First-principles data

LDA on r2SCAN+rVV10 geometries gives a vacuum-separated Hf0.5Zr0.5O2 (001) slab containing 6 cation planes and constructed from the tetragonal structure (space group P42/nmc) (indexed on a 3.6 × 3.6 × 5.2 Å cell, Hf and Zr in alternate planes, with 2 H2O taken up on each face per 26 Å² cell) (remark: the same calculation in r2SCAN+rVV10 missed its lab check; it may have no barrier to the lower form; only metastable) a γ_surf (mean of both faces, relative to the crystal and free H2O at 0 K) of -0.4 J m-2 and a reaction energy per H2O taken up by the bare film (negative if exothermic) of -1.720 eV.
r2SCAN+rVV10//rev-vdW-DF2 predicts that the (100) surface of Mo5Si3 (I4/mcm) (outer planes as cut: Mo2/Si2/Mo2/Mo2Si2 at depths of 0.0/0.6/1.4/2.2 Å, axes: 9.7 × 9.7 × 4.9 Å) (remark: not checked against measurements) has a γ_surf of 3.2 J m-2.
one-shot HSE06 on r2SCAN+rVV10 orbitals and geometries gives a freestanding (10-10)-oriented film of wurtzite ZnO (P63mc, 6 cation layers thick) (2×1 cell, with 2 × (O replaced by 2 F) on each face per 34 Å² cell) (remark: not checked against measurements) a γ_surf (mean of both faces, relative to the crystal and free HF and H2O at 0 K) of -0.3 J m-2, an energy relative to the bulk wurtzite (P63mc) phase and free HF and H2O at 0 K of -56.1 meV per cation, a substitution energy per O replaced with 2 F, relative to the clean slab, with HF as reactant and H2O as by-product (negative if exothermic) of -1.394 eV and an ionization energy shift with respect to the bare film (referenced to the bulk band edge, average of both faces) of 1.69 eV.
LDA on rescaled PBEsol geometries gives the (3 3 -2) surface of molybdenum (Im-3m) (unreconstructed, vicinal to (110)) (remark: not checked against measurements) a γ_surf of 3.5 J m-2.
PBEsol on r2SCAN+rVV10 geometries predicts that an unsupported 6-cation-layer ZrO2 (001) slab cleaved from the monoclinic P21/c phase (at -1.5% biaxial strain, bare) (remark: not checked against measurements) has a γ_surf (mean of both faces, relative to the equally strained crystal) of 1.5 J m-2, an energy difference ΔE relative to the undeformed monoclinic (P21/c) bulk crystal of 417.8 meV per cation, an energy of the bulk counterpart under the same strain above the strain-free bulk P21/c phase of 13.8 meV per cation and an absolute vacuum-level difference between the two surfaces of 0.00 eV.
PBEsol on r2SCAN+rVV10 geometries predicts that an antipolar o-HfO2 (100) film (Pbca, freestanding, 6 cation layers thick) (indexed on a 10.0 × 5.2 × 5.0 Å cell, with 1 × (3 O replaced by 2 N) on each face per 26 Å² cell) (remark: not checked against measurements) has a γ_surf (mean of both faces, relative to the crystal and free NH3 and H2O at 0 K) of 4.8 J m-2, an energy measured from bulk monoclinic (P21/c) and reservoirs of free NH3 and H2O at 0 K of 1345.1 meV per cation, a ΔE_bulk of the parent phase relative to the m-phase (P21/c) of 42.3 meV per cation, a ΔE per 3 O → 2 N substitution (vs. bare film, NH3 in, H2O out, negative if favorable) of 4.619 eV and an absolute vacuum-level difference between the two surfaces of 0.00 eV.
rev-vdW-DF2 predicts that a (0 0 1)-oriented surface of CuAl (C2/m) (outer planes as cut: Cu/Cu/Al/Al at depths of 0.0/0.1/1.3/1.5 Å, axes: 12.1 × 4.1 × 6.9 Å) (remark: not checked against measurements) has a γ_surf (at mid-range chemical potentials) of 1.7 J m-2, a γ_surf (Al-poor limit) of 1.7 J m-2 and a γ_surf (Al-rich limit) of 1.8 J m-2.
r2SCAN+rVV10//rev-vdW-DF2 predicts that a (2 0 1)-oriented surface of platinum silicide (Pnma) (outer planes as cut: Pt/Si/Pt/Pt at depths of 0.0/0.2/0.3/1.3 Å, axes: 5.7 × 3.6 × 6.0 Å) (remark: not checked against measurements) has a γ_surf (at mid-range chemical potentials) of 2.2 J m-2.
r2SCAN on r2SCAN+rVV10 geometries predicts that a free-standing brookite TiO2(010) slab with 8 cation layers (indexed on a 9.2 × 5.4 × 5.1 Å cell, bare) (remark: not checked against measurements) has a γ_surf (mean of both faces) of 1.1 J m-2 and an absolute vacuum-level difference between the two surfaces of 0.01 eV.
optB88-vdW//rev-vdW-DF2 predicts that a (10-15)-oriented surface of ruthenium (P63/mmc) (outer planes as cut: Ru/Ru/Ru/Ru at depths of 0.0/0.7/0.8/1.5 Å) (remark: not checked against measurements) has a γ_surf of 3.1 J m-2.
optB88-vdW//rev-vdW-DF2 predicts that a (1 0 0)-oriented surface of niobium trialuminide (I4/mmm) (axes: 3.8 × 3.8 × 8.6 Å) (remark: not checked against measurements) has a γ_surf of 2.0 J m-2.
rev-vdW-DF2 predicts that a (1 0 0)-oriented surface of nickel monoaluminide (Pm-3m) (outer planes as cut: Al/Ni/Al/Ni at depths of 0.0/1.4/2.9/4.3 Å) (remark: not checked against measurements) has a γ_surf (at mid-range chemical potentials) of 2.2 J m-2, a γ_surf (Al-poor limit) of 2.5 J m-2 and a γ_surf (Al-rich limit) of 2.0 J m-2.
rev-vdW-DF2 predicts that a (2 0 1)-oriented surface of hafnium monosilicide (Pnma) (outer planes as cut: Hf/Hf/HfSi/Si at depths of 0.0/0.1/0.7/1.4 Å, axes: 6.9 × 3.8 × 5.2 Å) (remark: not checked against measurements) has a γ_surf (at mid-range chemical potentials) of 2.7 J m-2, a γ_surf (Si-poor limit) of 2.6 J m-2 and a γ_surf (Si-rich limit) of 2.9 J m-2.
one-shot HSE06 on r2SCAN+rVV10 orbitals and geometries gives a free-standing (110) film of 10 cation layers cut from zinc blende (F-43m) AlN (indexed on a 4.4 × 4.4 × 4.4 Å cell, 2×2 cell, with 5 H2O taken up on each face per 54 Å² cell) (remark: the same calculation in r2SCAN+rVV10 missed its lab check) a γ_surf (mean of both faces, relative to the crystal and free H2O at 0 K) of -1.4 J m-2 and a reaction energy per H2O taken up by the bare film (negative if exothermic) of -2.583 eV.
LDA on r2SCAN+rVV10 geometries gives a free-standing (01-12) film of 8 cation layers cut from α (corundum, R-3c) Ga2O3 (indexed on a 5.0 × 5.0 × 13.4 Å cell, bare) (remark: not checked against measurements) a γ_surf (mean of both faces) of 1.6 J m-2, an energy relative to the bulk β (C2/m) phase of 325.3 meV per cation, an energy of the crystal that it was cut from relative to the bulk β (C2/m) phase of -6.1 meV per cation and an absolute vacuum-level difference between the two surfaces of 0.00 eV.
one-shot HSE06 on r2SCAN+rVV10 orbitals and geometries predicts that a free-standing (11-20) film of 3 cation layers cut from hexagonal (P-3m1) La2O3 (indexed on a 3.9 × 3.9 × 6.1 Å cell, bare) (remark: not checked against measurements) has a γ_surf (mean of both faces) of 1.0 J m-2 and an energy relative to the bulk hexagonal (P-3m1) phase of 880.5 meV per cation.
r2SCAN+rVV10 predicts that an unsupported ultrathin film of alpha-phase Al2O3 (corundum, R-3c) consisting of 6 cation layers parallel to (11-20) (indexed on a 4.8 × 4.8 × 13.0 Å cell, with 1 NH3 taken up on each face per 36 Å² cell) (remark: not checked against measurements) has a γ_surf (mean of both faces, relative to the crystal and free NH3 at 0 K) of 1.6 J m-2, a total energy minus the energies of α-phase bulk (corundum, R-3c) and isolated NH3 at 0 K of 291.8 meV per cation and a reaction energy per NH3 taken up by the bare film (negative if exothermic) of -2.119 eV.
rev-vdW-DF2 predicts that a (11-21)-oriented surface of tantalum disilicide (P6422) (outer planes as cut: Si/TaSi/Si/TaSi at depths of 0.0/0.1/1.5/1.6 Å) (remark: not checked against measurements) has a γ_surf of 2.7 J m-2.